Computed values

Ni5SnTe2 (nickel tin telluride) [No. 139] was studied in r²SCAN+rVV10, where its shortest Ni–Te distance equals 2.48 Å, its d_NN(Ni–Ni) equals 2.59 Å and its shortest Ni–Sn distance equals 2.59 Å.
Rb3Cd2Br3Cl4 [Immm] was studied in r²SCAN+rVV10, where its shortest Cd–Cl distance equals 2.55 Å, its shortest Cd–Br distance equals 2.72 Å, its shortest Rb–Cl distance equals 3.20 Å and its shortest Rb–Br distance equals 3.49 Å.
Within r2SCAN, intermetallic LaPt2Zn2 [No. 139] is found to have a shortest Pt–Zn distance of 2.58 Å and a shortest La–Pt distance of 3.17 Å.
La2MgNi4As3 (lanthanum magnesium nickel arsenide) [No. 115] was studied in r2SCAN, where its shortest Ni–As distance equals 2.37 Å, its shortest Mg–Ni distance equals 2.49 Å and its shortest La–As distance equals 3.14 Å.